DFT results

hexagonal yttrium disilicide; PBEsol; theoretical band gap: 0.00 eV [experimental value: YSi2 (phase not stated): band gap 0 eV (metallic, no gap)]
NaBi2TaO6 (space group R3), -1.5% biaxial strain in the (10-10) plane; r2SCAN+D3(BJ)-ATM; theoretical band gap: 3.47 eV